DFT results

NaLi2BeAlS4 (C2) by r2SCANh -> formation energy -1.39 eV atom⁻¹